Calculated properties

1. Cr3Mn5 (Cmmm): r2SCAN interband ε2 (0.5 eV) 52, interband ε2 (0.75 eV) 36, interband ε2 (1 eV) 16, interband ε2 (1.25 eV) 8.8, interband ε2 (1.5 eV) 8.4, interband ε2 (2 eV) 6.8